Computed values

formula, theory, remark, "relative energy of substitutional Co, referenced to the most stable Co state there [eV]", substitutional cobalt–ruthenium vacancy pair energy relative to the most stable cobalt state there [eV], energy difference between the Co interstitial or interstitialcy and the most stable state of Co there [eV]
Co grain-boundary diffusion in the (11-24)[1-100] symmetric tilt GB of HCP Ru, r²SCAN, this method missed its lab check, 0.00, 1.41, 0.30